First-principles data

Ag [Fm-3m] / revPBE / calculated energy band gap: 0.00 eV; vs experiment: band gap 0 eV (a metal, no gap)
scheelite SrWO$_{4}$ / HSE06@PBE / calculated energy band gap: 6.21 eV